Simulation summary

AuCd-type MoPt, +1% axial strain in the [100] direction
functional: PBEsol
DOS within ~0.2 eV of EF: 0.742 states/eV per atom
average electron speed at the Fermi level: 3.757 10⁵ m/s
elastic strain energy: 2.337 meV atom⁻¹
uniaxial stress (tension positive): 5.011 GPa

rhombohedral Sn4C3O in R-3m
functional: r2SCAN
DOS within ~0.2 eV of EF: 0.220 states/eV per atom

LaZrAgN in Cmcm, -2% biaxial strain in the (100) plane
functional: PBEsol
DOS within ~0.2 eV of EF: 0.679 states/eV per atom
elastic strain energy: 10.67 meV atom⁻¹
mean in-plane stress σ∥ (positive = tensile): -4.382 GPa

hexagonal Hf6NiBi2 in P-62m
functional: HISS
DOS within ~0.2 eV of EF: 0.429 states/eV per atom

NiSe2 in C2/m, +1.2% biaxial strain in the (001) plane
functional: r2SCAN
DOS within ~0.2 eV of EF: 0.533 states/eV per atom
elastic strain energy: 2.519 meV atom⁻¹
mean in-plane stress σ∥ (positive = tensile): 1.823 GPa

tetragonal HfOs4Zn2Ge in P4/mmm
functional: WC
DOS within ~0.2 eV of EF: 0.823 states/eV per atom

tetragonal Ti3Mo5 in P4/mmm, +1.2% biaxial strain parallel to (110)
functional: HSE03
DOS within ~0.2 eV of EF: 0.941 states/eV per atom
elastic strain energy: 1.470 meV atom⁻¹
mean in-plane stress σ∥ (positive = tensile): 2.180 GPa

cubic BeSrCaFeO6 in F-43m
functional: PBEsol
DOS within ~0.2 eV of EF: 0.319 states/eV per atom
spin polarization P close to the Fermi level: -92.84 %
largest local spin magnetic moment μ_spin: 2.142 μB

tetragonal NiGeTe2 in P4/nmm
functional: SCAN
DOS within ~0.2 eV of EF: 0.568 states/eV per atom

hexagonal Ga2GeN in P6_3/mmc
functional: SCAN
DOS within ~0.2 eV of EF: 0.329 states/eV per atom

orthorhombic LuCoAl2 in Cmcm
functional: PBEsol
DOS within ~0.2 eV of EF: 0.669 states/eV per atom
arithmetic mean of the Voigt and Reuss shear moduli: 54.16 GPa
VRH Young's modulus: 138.7 GPa
VRH Poisson's ratio: 0.281
polycrystalline P-wave velocity: 4.937 km s⁻¹
isotropic aggregate VS: 2.726 km s⁻¹

Ti3TaCd2C2 in P3m1
functional: HISS+SOC
DOS within ~0.2 eV of EF: 0.391 states/eV per atom

cubic HfPdCoGa in F-43m
functional: WC
DOS within ~0.2 eV of EF: 0.755 states/eV per atom
average electron speed at the Fermi level: 3.406 10⁵ m/s
spin polarization P close to the Fermi level: -15.84 %
largest local spin magnetic moment μ_spin: 0.447 μB

rhombohedral Ti5VAlC3 in R3m, +1% axial strain in the [0001] direction
functional: PBEsol
DOS within ~0.2 eV of EF: 0.604 states/eV per atom
spin polarization P close to the Fermi level: 15.71 %
largest local spin magnetic moment μ_spin: 0.408 μB

tetragonal W2Pt3 in I4/mmm
functional: optB88-vdW
DOS within ~0.2 eV of EF: 0.821 states/eV per atom

tetragonal HfVSb in I4/mmm, +1% biaxial strain in (110), no Poisson relaxation
functional: HSE06
DOS within ~0.2 eV of EF: 0.379 states/eV per atom
elastic strain energy: 4.363 meV atom⁻¹
mean in-plane stress σ∥ (positive = tensile): 3.601 GPa